[PBEsol, with the gap widened to HSE06's] SiAs4S4 (I-4, no. 82), carriers: holes: optical dielectric constant ε_∞ with the gap opened to match HSE06 = 6.6, static dielectric constant with the band gap corrected to the HSE06 value = 9.0
[PBEsol, with the gap widened to HSE06's] wurtzite BAs (P63mc), carriers: holes: optical dielectric constant ε_∞ with the gap opened to match HSE06 = 8.9, static dielectric constant with the band gap corrected to the HSE06 value = 9.0
[PBEsol, with the gap widened to HSE06's] Zn4GeO6 (P3, no. 143), carriers: electrons: optical dielectric constant ε_∞ with the gap opened to match HSE06 = 3.3, static dielectric constant with the band gap corrected to the HSE06 value = 9.0
[PBEsol, with the gap widened to HSE06's] InTe (Pnnm), carriers: holes: optical dielectric constant ε_∞ with the gap opened to match HSE06 = 14.3, static dielectric constant with the band gap corrected to the HSE06 value = 21.9
[PBEsol, with the gap widened to HSE06's] TlHoS2 (R-3m) (remark: 4f levels left out): optical dielectric constant ε_∞ with the gap opened to match HSE06 = 6.8, static dielectric constant with the band gap corrected to the HSE06 value = 26.8
[PBEsol, with the gap widened to HSE06's] TmAgTe2 (P-3m1, no. 164) (remark: 4f levels left out): optical dielectric constant ε_∞ with the gap opened to match HSE06 = 12.1, static dielectric constant with the band gap corrected to the HSE06 value = 28.0
[PBEsol, with the gap widened to HSE06's] ordered Sn0.5Si0.5 (F-43m, no. 216), carriers: holes: optical dielectric constant ε_∞ with the gap opened to match HSE06 = 15.1, static dielectric constant with the band gap corrected to the HSE06 value = 15.4
[PBEsol, with the gap widened to HSE06's] sodium indate (R-3m, no. 166), carriers: electrons: optical dielectric constant ε_∞ with the gap opened to match HSE06 = 3.5, static dielectric constant with the band gap corrected to the HSE06 value = 9.8
[PBEsol, with the gap widened to HSE06's] stannite-type CuZn2GaSe4, carriers: electrons: optical dielectric constant ε_∞ with the gap opened to match HSE06 = 7.1, static dielectric constant with the band gap corrected to the HSE06 value = 9.9
[PBEsol, with the gap widened to HSE06's] Bi2OS2 (P4/nmm, no. 129), carriers: holes: optical dielectric constant ε_∞ with the gap opened to match HSE06 = 14.7, static dielectric constant with the band gap corrected to the HSE06 value = 145.2
[PBEsol, with the gap widened to HSE06's] ordered Hg0.25Cd0.75S (P-43m, no. 215): optical dielectric constant ε_∞ with the gap opened to match HSE06 = 6.0, static dielectric constant with the band gap corrected to the HSE06 value = 11.1
[PBEsol, with the gap widened to HSE06's] LuAuSi (F-43m), carriers: holes: optical dielectric constant ε_∞ with the gap opened to match HSE06 = 19.5, static dielectric constant with the band gap corrected to the HSE06 value = 20.4
[PBEsol, with the gap widened to HSE06's] alpha-gallium oxide hydroxide, carriers: electrons: optical dielectric constant ε_∞ with the gap opened to match HSE06 = 3.4, static dielectric constant with the band gap corrected to the HSE06 value = 10.3
[PBEsol, with the gap widened to HSE06's] LiNbTcBi (F-43m, no. 216), carriers: holes: optical dielectric constant ε_∞ with the gap opened to match HSE06 = 25.9, static dielectric constant with the band gap corrected to the HSE06 value = 56.8
[PBEsol, with the gap widened to HSE06's] Li2PrGaS4 (I-42m, no. 121), carriers: electrons (remark: 4f levels left out): optical dielectric constant ε_∞ with the gap opened to match HSE06 = 5.7, static dielectric constant with the band gap corrected to the HSE06 value = 17.7
[PBEsol, with the gap widened to HSE06's] ZnBe3Se4 (I-42m, no. 121), carriers: holes: optical dielectric constant ε_∞ with the gap opened to match HSE06 = 5.7, static dielectric constant with the band gap corrected to the HSE06 value = 7.9